## amorphous 2:3:1 indium-gallium-zinc oxide, O atom (bonded to 1 In, 2 Ga and 1 Zn at 1.87 to 2.20 Å), quenched, defect-free, sample ID 8
r²SCAN results
remark: such values missed their lab check; a learned potential made the glass
¹⁷O quadrupolar coupling constant C_Q: 3.16 MHz
electric-field-gradient (EFG) asymmetry η: 0.55